{"compound": "antimonselite (Sb2Se3)", "system": "F_i", "method": "DD-RSH-CAM", "distance between F and its nearest neighbor Sb in the +1 charge state [Å]": 1.98, "distance between F and its nearest neighbor Sb in the -1 charge state [Å]": 2.04}